Computed values

Task: estimate the HSE06 ΔSCF on r²SCAN geometries result for an O atom (neighbours Ga at 1.86 Å (which has 4 O), In at 2.14 Å (5 O), In at 2.17 Å (5 O); 2.06 Å from the defect) at an O vacancy (charge +2; the missing O was bonded to 3 In; nearest metals In at 2.0 Å, In at 2.3 Å, In at 2.4 Å, Ga at 3.1 Å and Ga at 3.4 Å) in amorphous InGaZnO_x (In/Ga/Zn molar ratio 3/2/1) (remark: not checked against measurements; a learned potential made the glass; without the cell's charged background, about 0.2 eV higher per unit of positive charge).
Answer: O 1s core-level shift (CLS) from the mean O binding energy in the pristine film 0.78 eV